Calculated properties

We ran SCAN on rhombohedral MgHgSeTe in R3m, rhombohedral and found that its density of states within about 0.2 eV of the Fermi energy is 0.301 states/eV per atom and its average electron speed at the Fermi level is 4.473 10⁵ m/s.
When a sheet of Sb2Te3 is calculated with HSE06@PBE, the computed Eg^dir is 1.159 eV.
We ran DFT-PBE on orthorhombic BiAgO2 in Pmc2_1, orthorhombic ((001) plane strained biaxially by -2%) and found that its cell volume per atom is 16.6 Å³/atom.
We ran MEAM (force field) on tetragonal NiFeMn in I4mm, tetragonal ((001) plane strained biaxially by +0.75%) and found that its cell volume per atom is 11.8 Å³/atom.
When Pb2HfTiO6 in P4/mmm (at 20 GPa) is calculated with revPBE, the computed band gap is 1.59 eV.
We ran r²SCAN+rVV10 on hexagonal ReSSe in P-6m2, hexagonal (remark: doubtful: it includes the strain energy of another functional's geometry) and found that its ΔHf is -0.24 eV atom⁻¹.
When trigonal Zr2HfPb3O9 in P3m1, trigonal ((0001) plane strained biaxially by -1.5%) is calculated with DFT-PBEsol, the static dielectric constant ε0 is 50.3.
When pyrite-type NiAs2 is calculated with LDA (VWN), the density of states within about 0.4 eV of the Fermi energy is 0.262 states/eV per atom.